When Mn$_{3}$Cr$_{2}$Nb(PO$_{4}$)$_{6}$ [P1, #1] is calculated with r²SCAN+U, the elastic constant (C45) is -0.1 GPa, the elastic constant (C46) is 6.9 GPa and the elastic constant (C56) is 5.4 GPa.

We ran DFT-r2SCAN on Ba(O2)2 [C2] and found that its elastic constant (C46) is -8.4 GPa.

We ran r²SCAN+rVV10 on Hf(BH$_{4}$)$_{4}$ [P$\bar{4}$3m, #215] and found that its elastic constant (C11) is 17.9 GPa, its elastic constant (C12) is 3.4 GPa and its elastic constant (C44) is 4.2 GPa.

When SnSbO$_{4}$ [Cmmm, #65] is calculated with DFT-r2SCAN, the elastic constant (C44) is 57.6 GPa, the elastic constant (C55) is 92.6 GPa and the elastic constant (C66) is 34.9 GPa.

We ran DFT-r2SCAN on CoNi3P2 [Ibam] and found that its elastic constant (C44) is 30.6 GPa, its elastic constant (C55) is 62.7 GPa and its elastic constant (C66) is 32.2 GPa.

We ran r²SCAN+rVV10 on Ge$_{3}$SeS$_{2}$ [P2$_{1}$/m, #11] and found that its elastic constant (C46) is 0.4 GPa.

We ran DFT-r2SCAN on LaYSb$_{2}$O$_{8}$ [I$\bar{4}$, #82] and found that its elastic constant (C11) is 229 GPa, its elastic constant (C12) is 121 GPa, its elastic constant (C13) is 77.6 GPa, its elastic constant (C33) is 187 GPa, its elastic constant (C44) is 37.0 GPa and its elastic constant (C66) is 44.8 GPa.

When BaAg$_{2}$GeAs [I4mm, #107] is calculated with DFT-r2SCAN, the elastic constant (C11) is 106 GPa, the elastic constant (C12) is 32.5 GPa, the elastic constant (C13) is 44.5 GPa, the elastic constant (C33) is 93.8 GPa, the elastic constant (C44) is 39.0 GPa and the elastic constant (C66) is 27.1 GPa.